| formula | system | theory | shortest P–Ru bond length between adsorbate and surface [angstrom] | F–P bond length in the adsorbate [angstrom] |
|---|---|---|---|---|
| PF₃ on N/Ru(0001) at an N precoverage of 3.8 atoms/nm² | 1.59 nm² surface supercell | rev-vdW-DF2 | 2.22 | 1.58 |